Simulation summary

Task: estimate the CHGNet 0.3.0 (machine-learned potential) result for Mg₃SeTe₂ [Imm2] ((010) biaxial strain, ε = +0.75%).
Answer: frequency of the lowest Γ-point optical mode (negative values denote imaginary frequencies) 43.99 cm^-1

Q: What does PBEsol give for BaHgS2 [R-3m]?
A: The frequency of the lowest Γ-point optical mode (negative values denote imaginary frequencies) is 59.39 cm^-1.